First-principles data

[DFT (r2SCAN)] diamond cubic Si in Fd-3m, As on Si's site next to interstitial Cl, net spin 0 μB at charge +2 and 1 μB at charge +1 (remark: one charge is never the lowest (negative U); the pair isn't bound at some charges): generalised configuration coordinate offset ΔQ between the +2 and +1 charge states = 1.80 amu^½ Å, ΔR_max between charge states +2 and +1 = 0.25 Å
[DFT (r2SCAN)] Mo (molybdenum) in Im-3m, cubic, Mg-C pair (Mg on Mo's site and interstitial C), 108-site supercell: Mg–C interatomic distance (most energetically favourable geometry identified) = 1.97 Å
[rev-vdW-DF2 with HSE06 band edges] ordered In0.5Al0.5P in P-4m2, tetragonal, oxygen-on-phosphorus substitution (O_{P}), with the pure elements as reservoirs (remark: not checked against measurements): midgap formation energy = -1.97 eV, most stable charge state with the Fermi level at midgap = -1 e
[hybrid DFT (HSE06)] Sn_Ga defect near the interface between amorphous Al2O3 and the amorphous InGa3Zn2O8 beneath it, 0.7 Å into the amorphous InGa3Zn2O8 from interface 1, at a site bonded to 4 O (remark: one site in one model; one charge is only metastable; the glass itself may hold the carrier; this method missed its lab check): vertical transition level relative to the a-InGa3Zn2O8 valence band maximum, q = 0 → +1 = 1.43 eV, structural relaxation energy after vertical charging, q = 0 to q = +1 = 1.91 eV, mass-weighted structural difference between the equilibrium geometries in charge states +1 and 0 = 9.6 amu^½ Å